* HfPd2Zn3 (space group #191): r2SCAN rigidity modulus 57.2 GPa, E 152 GPa, Poisson ratio 0.33, mass per unit volume 10.4 g/cc, incompressibility K 149 GPa, universal anisotropy index (5G_V/G_R + K_V/K_R − 6) 0.15